DFT results

With PBEsol, we obtain for the (100) surface of MgHfZn (P4/nmm) (8.0 Å film) a surface energy of 1.44 J/m². With PBEsol, we obtain for the neutral point defect V$_\text{Pt}$ in SrMgPt$_2$Sn (I$\bar{4}$m2, #119) (25-atom cell, from the pure elements) a formation energy of 1.95 eV. Calculations on a (001)-oriented AmI$_2$ surface (P2$_1$/c, #14) (15.2 Å film) with MVS yield a net magnetic moment of 2.33 μB per atom. With SCAN+rVV10, we obtain for the (001) surface of marcasite-type NiSe2 (Pnnm) (9.1 Å film) a work function of 5.01 eV. Calculations on a (10$\bar{1}$0)-oriented ZrPtSi surface (P$\bar{6}$2m, #189) (3.8 Å film) with r²SCAN+D3(BJ) yield a computed band gap of 0.00 eV. Calculations on the point defect In$_\text{Pt}$ in B20 PtAl (1 in 16) with PET-OMat-S (machine-learned potential) yield a substitution energy of 2.77 eV. With N12, we obtain for a (100)-oriented PrMnGe surface (P4/nmm, #129) (4.0 Å film) a work function of 2.85 eV. With r2SCAN, we obtain for the neutral point defect V$_\text{I}$ (site 1 of 4) in TlAlI$_4$ (P2$_1$/c, #14) (24-atom cell) a net spin moment of the cell of 1 μB and a largest spin moment on one atom of 0.307 μB.